Re₂SiB in Cmcm, no. 63 | r2SCAN meta-GGA | atomic volume 11.7 Å³ per atom
Ac₂BiI₂ in R3̄m, no. 166 | vdW-DF3-opt2 | E_f -1.28 eV atom⁻¹
Na₂ZrF₆ in Pmn2₁, no. 31 | DFT (PBEsol) | magnetic moment 0.00 μB per atom
LiReN₂ in P6₃/mmc, no. 194 | r2SCAN meta-GGA | bulk modulus 202 GPa
sample of Si with an initial P concentration of 4×10²⁰ cm⁻³ in the top 33 nm and a background Ga concentration of 5×10¹⁸ cm⁻³, held at 1180 °C for 0.001 seconds | VASP (LDA) | extent of dopant drive-in 2.27 nm | sheet resistance Rsq 156 Ω/sq | doping profile steepness at the junction 0.549 nm/decade | N_active at the surface 32.3 10¹⁹ cm⁻³
CsSr4Ge5 in Cmcm | DFT (PBE) | E_f -0.52 eV atom⁻¹
Ta Σ3(112) with B | VASP (PBEsol) | GB energy -0.213 J m-2 | average segregation energy -0.691 eV per solute | segregation energy of the most weakly bound solute -0.691 eV | eGB 0.308 Å
Cs₂CaTe₂ in P3̄m1, no. 164 | r2SCAN+rVV10 | atomic volume 43.6 Å³ per atom
Ge, doped with 10^20.17 cm⁻³ Ga, grown at 700 °C | VASP (PBEsol with hybrid band edges) | common logarithm of the number of holes per cubic centimeter 20.17 | acceptor energy level 0.00817 eV | solid solubility as log10(atoms/cm³) 20.49 | thermodynamic supersaturation -0.206 eV
Sc₃As₂Se₂ in R3̄m, no. 166 | a learned potential, on a structure that the potential relaxed and DFT didn't | mean atomic volume of the structure optimised with a machine-learned potential and not with DFT 22.35 Å³ per atom | formation energy from a machine-learning potential on its own relaxed structure without DFT relaxation -1.488 eV atom⁻¹ | MLIP energy above competing phases (MLIP-relaxed structure, no DFT relaxation) 168 meV per atom
Zr₂CSb₂ in R3̄m, no. 166 | r2SCAN meta-GGA | density 6.54 g/cm³ | cohesive energy 5.50 eV atom⁻¹ | D(EF) 0.284 per eV per atom
ZrIr3B2 in P6/mmm | r2SCAN meta-GGA | density 14.77 g/cm³ | signed distance to the hull of all other phases (positive above) 64 meV per atom | cohesive energy 7.19 eV atom⁻¹ | D(EF) 0.34 per eV per atom